First-principles data

InAl3P4 (space group P-43m), Y on Al's site, an ordered alloy by r²SCAN with HSE06 band edges -> only stable charge state q 0.00 e
B4C (space group Cm), lithium interstitial (Li(i)) by DD-RSH-CAM (remark: the carriers may be the host's own; a lower state may be missing; a further charge may be stable; this method missed its lab check) -> only stable charge state q 1 e
InAlP2 (space group P-4m2), gadolinium substituting for indium (Gd(In)) by DD-RSH-CAM -> only stable charge state q 0.00 e
anatase TiO2, zirconium substituting for titanium (Zr(Ti)) by HSE06 (remark: a further charge may be stable) -> only stable charge state q 0.00 e
zinc-blende ZnS (space group F-43m), Mg on Zn's site by HSE06 -> only stable charge state q 0.00 e
Ga3AlP4 (space group P-43m), yttrium substituting for aluminum (Y(Al)), alloy with ordered site occupancies by r²SCAN with HSE06 band edges -> only stable charge state q 0.00 e